Calculated properties

amorphous In-Ga-Zn oxide (In:Ga:Zn = 1:4:1), Ga atom (neighbours O at 1.86, 1.96, 2.01 and 2.03 Å; H at 1.57 Å; nearest metal Ga at 2.90 Å; 1.57 Å from the defect) at an O vacancy with one H 2.6 Å away (charge -1; as H on metal; the missing O was bonded to 1 In and 2 Ga; the metals nearest to the vacant site are Ga at 1.4 Å, In at 1.9 Å, Ga at 2.1 Å, Zn at 3.1 Å and Ga at 3.4 Å)
functional: HSE06 on r²SCAN geometries
remark: such values missed their lab check; a learned potential made the glass; metals trap two of the electrons, and in HSE06 such forms are almost never as stable as charge +1
C_Q(⁷¹Ga): -27.3 MHz
quadrupole asymmetry parameter η: 0.71

TiSi in No. 62, freestanding [010]-oriented nanowire, 1.02 nm in diameter,, 20 atoms per repeat, as Ti10Si10
functional: RPBE on rescaled r²SCAN geometries
remark: this method missed its lab check on elements' work functions
electron work function: 3.74 eV